RPBE//r²SCAN+rVV10 predicts that the etch step *MoF4 + *F → MoF5(g) (the Mo is an adatom, and takes F from the terrace) on Mo(110) at a terrace loading of 3.6 F/nm² (1.12 nm² surface cell) (remark: not checked against measurements) has a ΔE$_{rxn}$ (to adsorbed products) of 0.55 eV.